Calculated properties

ordered Si$_{0.375}$Ge$_{0.625}$ in Cm, No. 8 (+1.5% (001) biaxial strain, out-of-plane dimension fixed) was studied in LDA, where its total energy per atom referenced to zero strain equals 5.768 meV atom⁻¹ and its mean in-plane stress σ$_∥$ (positive = tensile) equals 2.852 GPa.

Ti$_2$HfCN$_2$ in P3m1, No. 156 was studied in TPSS (remark: doubtful: it includes the strain energy of another functional's geometry), where its formation enthalpy equals -1.56 eV per atom.

Within MACE-MPA-0 (machine-learned potential), lead tin titanium oxide (Pb$_2$SnTiO$_6$) in P4mm, No. 99 (remark: without LO-TO splitting) is found to have a highest optical phonon frequency at Γ of 713 cm⁻¹.

zirconium oxide (ZrO$_2$) in P4$_2$/nmc, No. 137 (+2% isotropic strain within the (001) plane) was studied in PBEsol, where its mean clamped-ion dielectric constant equals 5.591, its long-wavelength refractive index n$_∞$ averaged over polarisation directions equals 2.365 and its birefringence n$_∥$ − n$_⊥$ relative to the optic axis equals -0.206. In the lab, ZrO2 (tetragonal, P42/nmc) shows a refractive index of 2.05 (film, visible region, approximate). In the lab, unstrained ZrO2 (phase not stated) shows a size of the birefringence of 0.07. In the lab, unstrained ZrO2 (tetragonal, P42/nmc) shows an electronic permittivity of 4.9 (orientation average).

CsBa$_2$PI$_2$ in P$\bar{6}$m2, No. 187 (using the CsBa$_2$PBr$_2$ cell parameters) was studied in LDA (remark: without LO-TO splitting), where its highest optical phonon frequency at Γ equals 240 cm⁻¹.

TaNb2C3 in P-6m2 (on the lattice of TaNb2N3) was studied in LDA, where its mean density of states in a window of roughly ±0.2 eV centred on E$_F$ equals 0.746 states/eV per atom.

lanthanum ruthenium silicide (LaRu$_3$Si$_2$) in P6/mmm, No. 191 (starting from the P63/m structure) was studied in PBE, where its mean density of states in a window of roughly ±0.4 eV centred on E$_F$ equals 0.850 states/eV per atom.

hafnium nitride (HfN) in P6$_3$/mmc, No. 194 was studied in PBEsol (remark: doubtful), where its Fermi velocity averaged over the Fermi surface equals 6.514 10⁵ m/s.